DFT results

| Compound | Functional | Remark | Thermochemical threshold E_th(0 K) [eV] |
|---|---|---|---|
| the gas-phase dissociative electron attachment e⁻ + GaCl(NMe2)2 → GaCl(NMe2) + NMe2⁻ | PBE0-D3(BJ)//ωB97X-D3(BJ) | not checked against measurements | 2.55 |